First-principles data

Task: estimate the r²SCAN+rVV10 on rev-vdW-DF2 geometries result for an ordered monolayer of the alcohol C18H38O (R-OH → RO* + ½ H2, R = octadecyl) on unmodified iridium (111) (grafting density 4.49 molecules/nm², 2 per simulation cell) (remark: this kind of calculation missed its lab check; such changes were mostly too negative).
Answer: change in work function on coating -1.65 eV

Task: estimate the r²SCAN+rVV10 result for initially bare ZrN(100), after adsorbing 2.4 Cl per nm² (0.84 nm² cell).
Answer: mean Bader charge (added Cl bonded to 1 Zr) -0.73 e and mean Cl-Zr bond length (added Cl bonded to 1 Zr) 2.451 Å

Task: estimate the LC-ωPBE-D3(BJ)/SMD//B3LYP-D4 result for the aqueous cleavage of the Ge-Ge bond of Ge(OGeH3)3-GeH3 (a cluster model of germanium under its native oxide) by F⁻ (3 further explicit waters, etchant at 1 mol/L, associative path) (remark: this method missed its lab check; rough, as its top isn't a saddle; ωB97M-V's barriers for Ge and SiGe are far above those from measured etch rates).
Answer: Gibbs energy barrier at 25 °C (largest rise from the reactants or any minimum reached first) 155.0 kJ/mol and log10 of the Eyring rate per bond in s⁻¹ (25 °C, 1 mol/L of etchant) -14.4

Q: What does r²SCAN with a full core hole give for a hydroxyl's O at interstitial H (charge +1) in amorphous In-Ga mixed oxide with a molar In-to-Ga ratio of 1:2 (remark: such values missed their lab check; a learned potential made the glass; some sites aren't minima in HSE06; some sites include a lasting rearrangement of the glass)?
A: The onset of the O K-edge absorption (where the cross-section reaches 0.25 Mb, with 1 eV broadening, calibrated to ZnO's measured peak, mean over the 10 sites where it's bonded to 1 In and 1 Ga) is 533.60 eV, the onset of the O K-edge absorption (where the cross-section reaches 0.25 Mb, with 1 eV broadening, calibrated to ZnO's measured peak, mean over the 4 sites where it's bonded to 1 In and 2 Ga) is 533.98 eV, the centroid of the O K-edge absorption (over 528 to 548 eV, with 1 eV broadening, calibrated to ZnO's measured peak, mean over 32 sites) is 539.56 eV, the centroid of the O K-edge absorption (over 528 to 548 eV, with 1 eV broadening, calibrated to ZnO's measured peak, lowest of 32 sites) is 538.96 eV, the centroid of the O K-edge absorption (over 528 to 548 eV, with 1 eV broadening, calibrated to ZnO's measured peak, highest of 32 sites) is 539.97 eV and the scatter (1σ) of the centroid of the O K-edge absorption (over 32 sites) is 0.23 eV.

Q: What does r²SCAN with HSE06 band edges give for a Ce-on-Al substitution in monoclinic ordered In<sub>0.125</sub>Al<sub>0.875</sub>N in No. 8 (chemically ordered alloy, 2a site, 4 N neighbors, mean bond length 1.91 Å) (remark: such peaks were too low in GaN; not checked against measurements)?
A: The emission peak if radiative (hole capture at charge 0) is 1.99 eV.

Task: estimate the TASK result for near-interface In_Hf in an a-HfO<sub>2</sub>/a-In<sub>2</sub>O<sub>3</sub> stack (within a-HfO<sub>2</sub>, 0.4 Å beyond interface 1, first shell of 6 O) (remark: one site in one model; involves a charge at which the stack's own anions bond to each other; not converged with the cell's size; the same calculation in HSE06 missed its lab check).
Answer: transition level above valence band of amorphous In2O3 (+1/-1) 0.60 eV

Q: What does optB88-vdW//rev-vdW-DF2 give for CH<sub>3</sub>CH(CH<sub>3</sub>)OH* → CH<sub>3</sub>CH(CH<sub>3</sub>)O* + H* on Mo(110) precovered with 10.7 O/nm² (supercell area of 1.12 nm²) (remark: the same calculation in rev-vdW-DF2 missed its lab check on clean surfaces' barriers; the layer has a lower arrangement that the search missed)?
A: The activation barrier from the adsorbed reactant is 0.78 eV and the energy of the transition state less that on the clean surface, both relative to the gas is 0.10 eV.

Q: What does HSE06 on r²SCAN+rVV10 geometries give for anatase TiO<sub>2</sub>:Sc,Cl (1 Sc replacing Ti, 1 Cl replacing O, 16-formula-unit cell) (lowest-energy configuration found, zero stress, space group Pm) (remark: not checked against measurements)?
A: The calculated band gap is 3.75 eV.

Task: estimate the HSE06 on r²SCAN geometries result for an H that isn't a hydroxyl's at an O vacancy holding one H (charge 0; with one electron trapped on metals) in amorphous InGaZnO4 (cooled at 270 K/ps) (remark: not checked against measurements; a learned potential made the glass; such forms are almost never the stable ones; some sites may ionize in a larger cell; some sites aren't minima in HSE06; some sites have a separate and much higher structure than the next lower charge's).
Answer: isotropic ¹H hyperfine coupling (mean over the 4 sites where it's bonded to 2 Zn) 34 MHz

Q: What does LC-ωPBE-D3(BJ)/SMD//B3LYP-D4 give for the aqueous cleavage of the Si-N bond of Si(NH2)F2-NHSiH3 (a cluster model of silicon nitride) by two HF (3 further explicit waters, etchant at 1 mol/L, its parts already together, associative path) (remark: this method missed its lab check)?
A: The Gibbs energy of the reactant complex relative to the separated reactants (25 °C) is 32.2 kJ/mol, the Gibbs energy of the first transition state relative to the separated reactants (Si-F forms, 25 °C) is 36.0 kJ/mol, the Gibbs energy of the first intermediate relative to the separated reactants (adduct, 25 °C) is -36.4 kJ/mol, the Gibbs energy of the second transition state relative to the separated reactants (Si-F forms and H transfer, 25 °C) is -16.3 kJ/mol, the Gibbs energy of the second intermediate relative to the separated reactants (adduct, 25 °C) is -39.5 kJ/mol and the Gibbs energy of the third intermediate relative to the separated reactants (adduct, 25 °C) is -113.1 kJ/mol.

Task: estimate the ωB97M-V/SMD//B3LYP-D4 result for the aqueous cleavage of the Si-O bond of Si(CH3)2(OH)-OSiH3 (a cluster model of a low-k organosilicate) by two HF (3 further explicit waters, etchant at 1 mol/L, its parts already together, associative path) (remark: this method missed its lab check).
Answer: gas-phase electronic part of the Gibbs energy barrier at 25 °C -1.8 kJ/mol, continuum solvation part of the Gibbs energy barrier at 25 °C 9.0 kJ/mol, zero-point part of the Gibbs energy barrier at 25 °C 8.6 kJ/mol, thermal enthalpy part of the Gibbs energy barrier at 25 °C -1.4 kJ/mol and entropic (-TΔS) part of the Gibbs energy barrier at 25 °C 59.2 kJ/mol

Task: estimate the DFT-r2SCAN result for Rh in an interstitial position in hexagonal Ta<sub>5</sub>N<sub>6</sub> in No. 193 (remark: not checked against measurements; the ideal crystal is unstable in this method).
Answer: solution energy (against bulk Rh) 3.99 eV

Q: What does HSE06 on r²SCAN+rVV10 geometries give for GaN with 33.3% cation-site Gd doping in the layered-hexagonal (h-BN-type) phase, layers held planar (on a wurtzite-phase (0001) template at -1% epitaxial strain, single quasirandom Ga<sub>32</sub>Gd<sub>16</sub>N<sub>48</sub> supercell) (remark: not checked against measurements)?
A: The energy relative to the wurtzite film is 380.7 meV per formula unit.

Q: What does DD-r²SCAN give for a Hf-on-Ga substitution in zincblende gallium arsenide in No. 216 (minimum-energy configuration at every charge state)?
A: The isotropic principal value of the elastic dipole (positive if it expands the crystal) (charge +1, Fermi level at the valence band top) is 6.3 eV.

Task: estimate the DFT-PBEsol result for a single Pt adatom on Mg(0001) (remark: the same calculation in r2SCAN+rVV10 missed its lab check on barriers; the adatom is metastable, as it's lower once it enters or rearranges the surface).
Answer: hopping diffusion barrier in the easiest direction 0.221 eV and barrier for exchange with a surface atom 0.175 eV

Task: estimate the transition-state theory on PBEsol with r²SCAN+rVV10's prefactor result for a single B adatom on monolayer h-BN (remark: the same calculation in r2SCAN+rVV10 missed its lab check on barriers).
Answer: rate per path of hopping in the easiest direction (25 °C) 2.3e+08 s⁻¹, rate per path of hopping in the easiest direction (100 °C) 2.1e+09 s⁻¹, rate per path of hopping in the easiest direction (250 °C) 2.7e+10 s⁻¹ and rate per path of hopping in the easiest direction (400 °C) 1.1e+11 s⁻¹

Task: estimate the r²SCAN ΔSCF on r²SCAN+rVV10 geometries result for a surface Ti atom (bonded to 5 O, and to S of the adsorbate; 0.8 Å below the adsorbate-free surface's top heavy atom) beside intact adsorbed thiophene on bare anatase TiO2(101) (coverage 0.86 per nm²) (remark: its lab check passed, but had no case like this; less sure for a transition metal in a compound).
Answer: initial-state part of the Ti 2p3/2 shift (relative to the substrate's own line) -0.26 eV

Q: What does ωB97M-V//ωB97X-D3(BJ) give for the gas-phase dissociation SbH(iPr)2⁺ → SbH(iPr) + iPr⁺ (remark: not checked against measurements)?
A: The dissociation energy at 0 K is 1.64 eV.

Q: What does PBEsol ΔSCF on r²SCAN+rVV10 geometries give for a C atom (in CH3; bonded to 3 H, and to Ge of the surface) of the adsorbed product of the step AlMe3 → AlMe2* + Me* on pristine p(2×2)-reconstructed Ge(100) with buckled dimers (areal coverage of 0.78 per square nanometer) (remark: not checked against measurements; the product may have lower forms)?
A: The core-level C 1s binding-energy shift (relative to C bonded to 3 H and Al in gaseous AlMe3) is -0.95 eV.

Task: estimate the harmonic transition-state theory on rev-vdW-DF2 result for the reaction AlH3(N(CH3)3)* → AlH2(N(CH3)3)* + H* on Al/Ni-terminated NiAl(110) precovered with 2.4 dmap per nm² (1.64 nm² cell, dmap: 1-dimethylamino-2-propoxide) (remark: this method missed its lab check on clean surfaces' barriers; the layer has a lower arrangement that the search missed; may be too fast, as any rise to the separated fragments isn't counted).
Answer: log10 of the forward rate constant in s⁻¹ (200 °C) 12.5, log10 of the forward rate constant in s⁻¹ (300 °C) 12.7 and log10 of the forward rate constant in s⁻¹ (400 °C) 12.8

Q: What does DD-PBE0 on HSE06 geometries give for a complex of a Si-on-In substitution and a P-site vacancy in zincblende indium phosphide in No. 216 (charge +1, spin 1/2, about Cs symmetry, nucleus: P with 4 In at 2.54 to 2.59 Å, 6.62 Å from the atom with the most spin, mean of 2 alike)?
A: The net spin on the atom (in its Voronoi cell) is 0.018 electrons.

Q: What does RPBE//rev-vdW-DF2 give for the reaction Ru(C2H5)Cp(CO)2* → Ru(C2H5)(CO)2* + (Cp)* on Ru(0001) precovered with 10.1 O per nm² (1.59 nm² cell) (remark: a lower path may have been missed; DFT didn't follow the whole path)?
A: The energy of the transition state relative to the gas-phase reactant is 2.14 eV.

Q: What does DFT-HSE06 give for a complex of a Ti-on-Si substitution and O in an interstitial position in 4H-silicon carbide in No. 186 (4H polytype, charge -1, spin 1/2, on the quasi-cubic site of Si, about Cs symmetry, nucleus: C with 4 Si at 1.87 to 1.89 Å, 3.5 Å from the atom with the most spin, mean of 2 alike) (remark: this charge is never the stable one; sensitive to the k-mesh)?
A: The isotropic ¹³C hyperfine coupling a is 20.9 MHz, the axial ¹³C hyperfine coupling b (A∥ = a + 2b) is 0.83 MHz, the net spin on the atom (in its Voronoi cell) is 0.018 electrons, the net s spin on the atom (in its PAW sphere) is 0.003 electrons and the net p spin on the atom (in its PAW sphere) is 0.002 electrons.

Q: What does r²SCAN+rVV10 give for an F atom (bonded to W; one of 6 alike) of intact adsorbed WF6 on β-Si<sub>3</sub>N<sub>4</sub>(10-10) surface with 4.5 NH<sub>2</sub> and 4.5 NH groups per nm² (areal coverage of 0.76 per square nanometer) (remark: a bond of the surface opens)?
A: The bond length F-W is 1.88 Å and the height above the adsorbate-free surface's top heavy atom is 2.2 Å.

Task: estimate the HSE06 on r²SCAN geometries result for an O atom (neighbours Ga at 1.86 Å (which has 4 O), Zn at 1.99 Å (4 O), Zn at 2.02 Å (3 O), Zn at 2.03 Å (5 O); 2.54 Å from the defect) at an O vacancy holding one H (charge +1; as H on metal; the missing O was bonded to 1 In, 1 Ga and 2 Zn; nearest metals Zn at 1.9 Å, Zn at 2.0 Å, Ga at 2.4 Å, In at 2.4 Å and Zn at 2.9 Å) in amorphous In-Ga-Zn oxide (In:Ga:Zn = 1:3:6) (remark: such values missed their lab check; a learned potential made the glass).
Answer: quadrupole coupling C_Q of ¹⁷O -1.92 MHz and field-gradient asymmetry η 0.85

Task: estimate the r²SCAN + a Boltzmann size-effect model result for orthorhombic Nb<sub>3</sub>B<sub>4</sub> in No. 71 ((011) surface orientation, [100] transport direction, no grain boundaries, purely diffuse surface scattering) (remark: not checked against measurements; its bulk resistivity comes from a calculation that missed its lab check).
Answer: square-wire resistivity at 295 K (5 nm wide) 25.1 μΩ cm, square-wire resistivity at 295 K (10 nm wide) 16.2 μΩ cm and square-wire resistivity at 295 K (20 nm wide) 11.8 μΩ cm

Task: estimate the r²SCAN+rVV10 with HSE06 band edges result for a Te-on-S substitution in orthorhombic antimony trisulfide (at the 4c position, 3 × Sb at ⟨d⟩ = 2.63 Å) (remark: a lower state may be missing; a charge may not be stable; a further charge may be stable).
Answer: lowest stable charge -2 e

Q: What does r²SCAN-D4//ωB97X-D3(BJ) give for the gas-phase dissociative electron attachment e⁻ + Ni(CO)2(NCMe) → Ni(CO)2⁻ + MeCN (NCMe: acetonitrile) (remark: not checked against measurements; the double hybrid and the other functionals disagree)?
A: The thermochemical threshold energy at 0 K is 0.51 eV.

Q: What does HSE06+D3(BJ) give for an O dangling bond (backed by one Si) with added H near the interface of amorphous SiO2 on monolayer MoS2 (distance from interface 1 into the amorphous SiO<sub>2</sub>: 1.1 Å) (remark: one site in one model; a lower structure may be missing; this method missed its lab check)?
A: The binding energy (positive if bound) relative to interstitial H 5.1 Å into the amorphous SiO2 (Fermi level at mid-gap of monolayer MoS2) is 2.98 eV and the binding energy (positive if bound) relative to interstitial H 5.1 Å into the amorphous SiO2 (Fermi level at the CBM of monolayer MoS2) is 2.52 eV.

Task: estimate the r²SCAN-D4/SMD//B3LYP-D4 result for the aqueous cleavage of the Si-N bond of the silicon oxynitride cluster model Si(OSiH<sub>3</sub>)<sub>2</sub>(NH<sub>2</sub>)-NHSiH<sub>3</sub> by HF with HCl (3 more waters included explicitly, 1 mol dm⁻³ etchant with its components already associated, proceeds associatively) (remark: this method missed its lab check).
Answer: Gibbs energy of the reactant complex relative to the separated reactants (25 °C) -16.4 kJ/mol, Gibbs energy of the first transition state relative to the separated reactants (Si-F forms and H transfer, 25 °C) -5.4 kJ/mol, Gibbs energy of the first intermediate relative to the separated reactants (adduct, 25 °C) -40.2 kJ/mol, Gibbs energy of the second transition state relative to the separated reactants (H transfer, 25 °C) -42.4 kJ/mol, Gibbs energy of the second intermediate relative to the separated reactants (adduct, 25 °C) -48.9 kJ/mol and Gibbs energy of the third transition state relative to the separated reactants (Si-O forms, 25 °C) -35.7 kJ/mol

Task: estimate the r²SCAN+rVV10 result for layered hexagonal (held flat) AlN with Zn on 8.33% of the cation sites and Hf on 8.33% of the cation sites (clamped to the wurtzite phase's (0001) plane at 0% biaxial strain, one quasi-random Al40Zn4Hf4N48 cell) (remark: not checked against measurements).
Answer: energy relative to the wurtzite film 357.8 meV per formula unit

Q: What does r²SCAN+rVV10 give for Bi_5 cluster on the clean RuO<sub>2</sub>(110) surface (putative global minimum, unreacted with the surface) (remark: this method missed its lab check; the slab's magnetism may be an artefact)?
A: The binding energy per atom against isolated adatoms (positive if bound) is 0.44 eV, the energy to detach one atom as an isolated adatom is 0.39 eV, the binding energy per atom against free atoms (positive if bound) is 2.89 eV and the energy to split into adsorbed clusters of 3 and 2 atoms is 0.07 eV.